Computed values

We ran DD-RSH-CAM+SOC on PbHg₂MgTe₄ in No. 82 and found that its calculated VBM–CBM gap is 1.30 eV.

When Ag₃Ga₃S₃Te₂Se in No. 157 (lattice fixed to that of In₃Ga₃S₃Te₂Se) is calculated with r2SCAN meta-GGA, the calculated VBM–CBM gap is 0.00 eV.

We ran sX-LDA on LaLuSi2O7 in C2 and found that its calculated VBM–CBM gap is 6.08 eV.

We ran HISS on YRuGa in No. 189 and found that its calculated VBM–CBM gap is 0.00 eV.